## Mn3Co3Sn2 (Amm2)
DFT (PBEsol) results
net magnetic moment μ: 1.4 μ_B/atom

## GeBi2Sb2Se7 (P3m1)
rVV10 results
remark: without LO-TO splitting
ω_max(Γ): 187 cm⁻¹

## Co3Ni (Pm-3m)
DFT (PBEsol) results
atomic volume: 10 A^3/atom

## InGa2P2Sb (Imm2)
PET-OMat-S (machine-learned potential) results
G_H: 30.55 GPa
Young's modulus E in the Hill approximation: 77.67 GPa
ν_VRH: 0.271
Vickers hardness predicted by an empirical model: 4.613 GPa
polycrystalline longitudinal sound velocity: 4.513 km s⁻¹
polycrystalline shear wave velocity: 2.528 km s⁻¹

## SrCaPb2O6 (I-42m)
DFT-LDA results
remark: doubtful: it includes the strain energy of another functional's geometry
E_form: -2.0 eV per atom

## BaAg2Se2 (I4/mmm), +2% biaxial (001) strain at constant perpendicular cell length
DFT (PBE) results
energy difference ΔE with respect to the unstrained lattice: 5.935 meV per atom
average in-plane normal stress (+ tensile, − compressive): 1.937 GPa

## Sc2AlGa3Sb6 (Cm), at 1.5 GPa
optB88-vdW results
electronic DOS in a window of about ±0.4 eV centered on the Fermi energy: 0.469 states/eV per atom

## Rb2PdF6 (Fm-3m)
DFT (PBEsol) results
electron effective mass: 2.43 m_e

## Pb2AlTaO6 (P4/mmm), +1% equibiaxial strain in (001)
r2SCAN meta-GGA results
atomic volume: 12 A^3/atom

## CsCl-type TlI (Pm-3m)
r2SCAN meta-GGA results
theoretical band-gap energy: 2.1 eV
experiment: TlI (Cmcm): band gap = 2.8 eV

## CsHClF (Ima2), -1.5% biaxial (010) strain at constant perpendicular cell length
HSE06@PBE results
theoretical band-gap energy: 6.7 eV

## Li5AgTe3 (P-62m)
DFT (PBEsol) results
atomic volume: 25 A^3/atom

## CoCu2Al2 (R3m)
PET-OMat-S (machine-learned potential) results
E_form: 0.0 eV per atom

## Bi2Te3, nanosheet
DFT-LDA results
theoretical band-gap energy: 0.9 eV

## NiCu2Al (F-43m), at 1.5 GPa
WC results
lowest optical phonon frequency at Γ (imaginary shown as negative): 184.0 cm⁻¹

## TiYSc2O6 (R32)
HSE06 hybrid DFT results
maximum spin magnetic moment on a single atom: 0.842 μB